compound & space group & method & remark & spin-summed Fermi surface area [Å⁻²] & mean Fermi velocity v_F [×10⁵ m/s] & N(E_F) [states/(eV atom)] \\
\hline
dirhodium phosphide & Fm-3m, no. 225 & RPBE & not checked against measurements & 31.0 & 8.40 & 0.335 \\
θ-CuGa2 & - & LAK & not checked against measurements & 29.2 & 12.8 & 0.225 \\
ditungsten nitride & I4_1/amd, no. 141 & DFT-HSE06 & not checked against measurements; the lattice has imaginary phonons at 295 K in one or more functionals & 34.1 & 6.45 & 0.418 \\
alpha-Al3Y & - & r2SCAN + spin-orbit coupling & not checked against measurements & 17.0 & 7.13 & 0.317 \\
Al-Ni-Sc compound Al2NiSc & Cmcm, no. 63 & LAK & not checked against measurements & 19.2 & 5.57 & 0.385 \\
CrB-type CaSi & Cmcm & r2SCAN + spin-orbit coupling & not checked against measurements & 9.85 & 4.67 & 0.357 \\
calcium nickel germanide (CaNi2Ge2) & I4/mmm, no. 139 & LAK & not checked against measurements & 31.3 & 5.69 & 0.584 \\
lanthanum osmium silicide (LaOs2Si2) & I4/mmm, no. 139 & DFT-r2SCAN & not checked against measurements & 19.0 & 5.87 & 0.413 \\